{"formula": "bare Cu(100) substrate", "case": "ordered monolayer of the phosphonic acid C8H19O3P (R-PO(OH)2 → RPO3H* + ½ H2, R = octyl), Γ = 5.26 molecules nm⁻², 2/cell", "xc": "r²SCAN+rVV10 on rev-vdW-DF2 geometries", "remark": "not checked against measurements; a proton has passed between the heads, so the equation gives their average form", "grafting energy per molecule from the vapour onto the ungrafted surface (favourable when negative) [eV]": -2.61}
{"formula": "bare Mo(110) substrate", "case": "ordered monolayer of the phosphonic acid C11H25O4P (R-PO(OH)2 → RPO3H* + ½ H2, R = 11-hydroxyundecyl), Γ = 3.58 molecules nm⁻², 1/cell", "xc": "optB88-vdW on rev-vdW-DF2 geometries", "remark": "not checked against measurements", "grafting energy per molecule from the vapour onto the ungrafted surface (favourable when negative) [eV]": -4.00}
{"formula": "hydroxylated (0001) surface of α-Al2O3 with a bridging OH coverage of 15.3 per nm²", "case": "ordered monolayer of the aminosilane C8H21NSi (O-H* + R-SiMe2(NMe2) → O-SiMe2R* + HNMe2, R = butyl), Γ = 3.41 molecules nm⁻², 2/cell", "xc": "r²SCAN+rVV10 on rev-vdW-DF2 geometries", "remark": "not checked against measurements", "grafting energy per molecule from the vapour onto the ungrafted surface (favourable when negative) [eV]": 0.14}
{"formula": "pristine (-111) facet of monoclinic-phase HfO2", "case": "ordered monolayer of the carboxylic acid C13H26O2 (R-COOH → RCOO* + H*, R = dodecyl, H* on a surface anion), Γ = 4.58 molecules nm⁻², 2/cell", "xc": "BEEF-vdW on rev-vdW-DF2 geometries", "remark": "not checked against measurements", "grafting energy per molecule from the vapour onto the ungrafted surface (favourable when negative) [eV]": -2.21}
{"formula": "bare Ru(0001)", "case": "ordered monolayer of the amine C6H7N (R-NH2 → RNH2*, R = phenyl), 4.54 molecules per nm², 2 per cell", "xc": "r²SCAN+rVV10 on rev-vdW-DF2 geometries", "remark": "not checked against measurements; not every molecule is bonded to the surface", "grafting energy per molecule from the vapour onto the ungrafted surface (favourable when negative) [eV]": -1.16}
{"formula": "bare W(110)", "case": "ordered monolayer of the amine C8H19N (R-NH2 → RNH2*, R = octyl), 4.72 molecules per nm², 1 per cell", "xc": "BEEF-vdW on rev-vdW-DF2 geometries", "remark": "not checked against measurements", "grafting energy per molecule from the vapour onto the ungrafted surface (favourable when negative) [eV]": -1.29, "work function Φ of the uncoated substrate [eV]": 5.07}